| formula | symmetry | method | theoretical Kohn–Sham gap of the chalcopyrite polymorph [eV] |
|---|---|---|---|
| zinc titanium nitride | R-3m, rhombohedral | the relaxation of a second structure type (r²SCAN) | 1.99 |